Calculated properties

Q: What does r²SCAN give for the P_C-Hᵢ complex in 4H-carborundum (4H polytype, charge 0, Cs symmetry, local vibrational mode: the 3rd highest of 3)?
A: The change in harmonic wavenumber upon deuteration at the defect's H site is -341.9 cm⁻¹ and the harmonic H/D frequency ratio with the defect's H replaced by D is 1.343.

Task: estimate the HSE06 result for the As_Si-Vac_O complex in α-quartz silicon(IV) oxide (charge 0, spin 1/2, about C1 symmetry, nucleus: Si with 3 O at 1.62 to 1.63 Å, with the most spin) (remark: the isotropic part lacks core polarization).
Answer: ²⁹Si isotropic hyperfine coupling constant -1004 MHz and axial spin-dipolar term b of the ²⁹Si A-tensor (A∥ = a_iso + 2b) -48.7 MHz

Q: What does optB88-vdW//rev-vdW-DF2 give for the ring opening of cyclic C6* to a C6* chain on the Mo(321) surface (chain-C6: a chain of bare carbon atoms, ring-C6: a ring of bare carbon atoms) (remark: not checked against measurements)?
A: The reaction energy for separately adsorbed reactants and products is -1.59 eV.

Task: estimate the transition-state theory on r²SCAN+rVV10 result for the etch step *RuO3 + *Cl → RuO3Cl(g) (the Ru is an adatom, and takes Cl from the terrace) on Ru(0001) with 4.0 Cl per nm² on its terrace (1.01 nm² cell) (remark: not checked against measurements; a higher saddle may lie on the way; a lower path may exist; a structure isn't fully relaxed; the products lie above the transition state).
Answer: log10(k/s⁻¹) for barrier crossing at 25 °C -6.3, log10(k/s⁻¹) for barrier crossing at 250 °C 2.3 and log10(k/s⁻¹) for barrier crossing at 600 °C 6.9

Task: estimate the r²SCAN result for an O vacancy (charge +1; the missing O was bonded to 2 In, 1 Ga and 1 Zn; nearest metals Ga at 1.9 Å, In at 2.1 Å, Zn at 2.5 Å, In at 2.7 Å and Ga at 3.0 Å) in amorphous 1:1:2 indium-gallium-zinc oxide (remark: not checked against measurements; a learned potential made the glass; this form is never the stable one in HSE06).
Answer: standard deviation of the full EPR spectrum due to In, Ga and H hyperfine splittings 95.1 mT, square root of the second central moment of the full EPR spectrum due to In, Ga and H hyperfine interactions without the nucleus contributing most 46.0 mT and participation ratio P of the spin distribution (~160-atom cell, whole cell = 1) 0.076

Q: What does r²SCAN + Landauer transport give for the fcc Cu(111) / Ta-terminated CuAl2-type Ta2Si(110) junction (listed from the bottom up, matched at 4:1 surface cells, strained by up to 0.2%, each crystal's close-packed rows turned from the last one's by 29°) (remark: this method missed its lab check on sharp joins of pure metals; an idealized interface; a lower structure may exist)?
A: The areal resistance is 3.00 fΩ m², the mean reflection coefficient for electrons arriving from the bottom Cu layer is 80.5 %, the average electron reflection probability on incidence from the upper Ta₂Si is 49.9 % and the Landauer conductance per unit area is 0.2172 ×10¹⁵ S/m².

Q: What does r²SCAN-D4//ωB97X-D3(BJ) give for the reaction SnF₄(C₂H₄)(g) + e⁻ → SnF₄⁻(g) + C₂H₄(g) (remark: not checked against measurements)?
A: The thermodynamic threshold (T = 0 K) is -2.13 eV.

Task: estimate the PBE0-D3(BJ) result for the gas-phase reaction TaCl(OH)4 → TaCl(OH)3 + OH (remark: not checked against measurements).
Answer: DH_298 (bond dissociation enthalpy) 454.6 kJ/mol and ΔS of reaction at T = 298 K and p = 1 bar 185 J/(mol K)

Task: estimate the HSE06 on r²SCAN geometries result for a Zn atom (bonded to 5 O; 3.71 Å from the defect) at an O vacancy holding one H (charge -1; as H on metal; the missing O was bonded to 1 In, 1 Ga and 1 Zn; nearest metals In at 1.7 Å, In at 2.0 Å, In at 2.3 Å, Zn at 2.3 Å and Zn at 3.7 Å) in amorphous 5:1:6 indium-gallium-zinc oxide (remark: such values missed their lab check; a learned potential made the glass; the structure isn't a minimum in HSE06; metals trap two of the electrons, and in HSE06 such forms are almost never as stable as charge +1).
Answer: C_Q (e²qQ/h) of ⁶⁷Zn -13.8 MHz

Q: What does detailed balance with unit sticking on r²SCAN+rVV10//rev-vdW-DF2 give for SiHBr₃ adsorbate on Mo₃Si(110), Si-terminated (remark: the same calculation in rev-vdW-DF2 missed its lab check on binding energies; some starts fell apart, so it may be short-lived)?
A: The log10 of the rate constant for desorption in s⁻¹ at 200 °C is 10.5, the log10 of the rate constant for desorption in s⁻¹ at 300 °C is 11.5 and the log10 of the rate constant for desorption in s⁻¹ at 400 °C is 12.2.

Task: estimate the HSE06 on r²SCAN geometries result for interstitial Ga in amorphous SiBCN containing 8% H (mean over cells' lowest sites) (remark: not checked against measurements; the glass is a bond-switching model; the guest binds to a flaw of the glass in some cells).
Answer: trap level Et − Ev (1+/0) 2.04 eV

Task: estimate the rev-vdW-DF2//r²SCAN+rVV10 result for the reaction AlMe3 → AlMe2* + Me* (dissociative adsorption) on pristine TiN(100) surface (1.16 nm² cell) (remark: not checked against measurements; its electronic state is in doubt).
Answer: E_ads before reaction (negative = bound) -1.79 eV, energy change on going from the separated reactants to the product -0.32 eV and energy of reaction from isolated reactants to product, at the best site identified -0.63 eV

Q: What does rev-vdW-DF2 give for the band of the symmetric N-H stretch of weakly hydrogen-bonded NH2 bonded to Si (4 modes per cell) at the reacting site after the step N-H* + MoF6 → N-MoF5* + HF on (0001) face of beta-Si₃N₄ carrying 6.0 NH₂ sites and 6.0 NH sites per nm² (1.5 nm² cell) (remark: not checked against measurements; the product may have lower forms)?
A: The IIR per cell (E ⊥ surface) is 27 km/mol.

Task: estimate the r²SCAN result for an O atom (bonded to 1 In, 1 Ga and 1 Zn; to 1 In, 1 Ga and 2 Zn without the defect; 2.56 Å from the defect) at an O vacancy (charge 0; the missing O was bonded to 2 In, 1 Ga and 1 Zn; nearest metals In at 1.8 Å, In at 1.9 Å, Ga at 2.2 Å, Zn at 2.5 Å and Ga at 3.6 Å) in amorphous 1:3:2 indium-gallium-zinc oxide (remark: not checked against measurements; a learned potential made the glass; with the core hole its sign may differ).
Answer: O 1s BE shift (initial state only) vs. mean O BE of the defect-free film -0.29 eV and initial-state contribution to the O 1s binding energy shift, referenced to the same atom with no defect present 0.24 eV

Q: What does ωB97M-V//ωB97X-D3(BJ) give for the gas-phase dissociative electron attachment e⁻ + InMe3(SMe2) → InMe2(SMe2) + CH3⁻ (remark: not checked against measurements)?
A: The thermodynamic threshold (T = 0 K) is 2.79 eV.

Task: estimate the PBEsol result for Mg migration by the vacancy mechanism in fcc Ir (Fm-3m) (path: the lowest for long-range travel, on Ir's site, paired with a vacancy of Ir) (remark: a rival form or path lies close; this method missed its lab check).
Answer: migration barrier at a hydrostatic volumetric strain of -1.5% 2.917 eV, migration barrier at a hydrostatic volumetric strain of +1.5% 2.686 eV, migration energy at -2% biaxial strain in the (111) plane for the most favorable orientation 2.904 eV, migration energy at +2% biaxial strain in the (111) plane for the most favorable orientation 2.501 eV, lowest migration barrier over all orientations with uniaxial stress along [100] giving -1% strain 2.735 eV and lowest migration barrier over all orientations with uniaxial stress along [100] giving +1% strain 2.636 eV

Q: What does LDA give for zincblende GaN with 50% Sc cation substitution (stress-free, one quasi-random Ga24Sc24N48 cell) (remark: not checked against measurements)?
A: The E − Ewz is 101.3 meV per formula unit.

Task: estimate the r²SCAN-D4//ωB97X-D3(BJ) result for the gas-phase DEA reaction CHF₂ + e⁻ → CF₂ + H⁻ (remark: not checked against measurements).
Answer: thermodynamic threshold (T = 0 K) 2.28 eV

Task: estimate the B2GP-PLYP-D3(BJ)//ωB97X-D3(BJ) result for the gas-phase ion-pair formation e⁻ + SeH(NEtMe) → SeH⁻ + NEtMe⁺ (rearranged) + e⁻ (remark: not checked against measurements).
Answer: thermodynamic threshold (T = 0 K) 5.09 eV

Task: estimate the PBE0-D3(BJ)//ωB97X-D3(BJ) result for the gas-phase dissociation TeH(vinyl) → Te(vinyl) + H (remark: not checked against measurements).
Answer: D_0 2.58 eV

Task: estimate the r²SCAN+rVV10 result for vacancy-compensated Sm-doped Pca2₁ HfO₂, Sm on 12.5% of cation sites and vacancies on 3.12% of O sites (stress-free, one quasi-random Hf28Sm4O62 cell, single domain, axis 1 the long one and 3 along the polarization as counted from fluorite) (remark: not checked against measurements).
Answer: stress-form piezoelectric constant (e33) -0.91 C/m², stress-form piezoelectric constant (e31) -0.36 C/m², stress-form piezoelectric constant (e32) -1.12 C/m², stress-form piezoelectric constant (e15) 0.19 C/m² and stress-form piezoelectric constant (e24) 0.65 C/m²

Task: estimate the transition-state theory on HSE06-D3(BJ)//r²SCAN+rVV10 result for the reaction PH3(g) → PH2* + H* (dissociative adsorption) at two bonded surface atoms (bare Ge and bare Ge) on otherwise H-covered Ge(110) (1.36 nm² cell) (remark: r2SCAN+rVV10 missed its lab check on barriers).
Answer: common logarithm of the barrier-crossing frequency per free site, in s⁻¹, from the gas at 1 Torr and 300 °C 2.6, common logarithm of the barrier-crossing frequency per free site, in s⁻¹, from the gas at 1 Torr and 400 °C 2.6, common logarithm of the barrier-crossing frequency per free site, in s⁻¹, from the gas at 1 Torr and 500 °C 2.5, log10 k (s⁻¹) for barrier crossing from the adsorbed state, 300 °C 4.8, log10 k (s⁻¹) for barrier crossing from the adsorbed state, 400 °C 5.9 and log10 k (s⁻¹) for barrier crossing from the adsorbed state, 500 °C 6.7

Q: What does PW6B95-D3(BJ)//ωB97X-D3(BJ) give for the gas-phase ligand exchange Ni(CH2CHCH2)Cp + Zn(C2H5)2 → Ni(C2H5)Cp + Zn(CH2CHCH2)(C2H5) (remark: not checked against measurements; the saddle lies below the separated products)?
A: The Δ‡H at 298 K (singlet PES, referenced to separated reactants) is 5.2 kJ/mol.

Q: What does scalar-relativistic Hartree-Fock give for the Na–Xe pair (neutral atoms, isolated) (lowest electronic state found, head-on collision, by centre-of-mass energy) (remark: not checked against measurements)?
A: The internuclear separation at closest approach for E = 1000 eV is 0.526 angstrom.